Calculated properties

Calculations on Cu₃BrI₂ (#44) with DFT-PBE yield a hole effective mass mh* harmonically averaged over directions of 0.456 m_0, a polycrystalline shear modulus in the Voigt-Reuss-Hill approximation of 14.10 GPa, a Young's modulus E in the Hill approximation of 37.82 GPa, a Poisson's ratio from the Hill-averaged bulk and shear moduli of 0.341 and a longitudinal wave velocity of the polycrystalline aggregate of 3.271 km s⁻¹.